{"formula": "In2SbSe", "sg": "P4/mmm", "xc": "DFT-PBEsol", "mean atomic volume [Å3/atom]": 25.8}
{"formula": "TiRhGe", "sg": "P6_3/mmc, No. 194", "xc": "r²SCAN+D3(BJ)", "mean atomic volume [Å3/atom]": 14.4}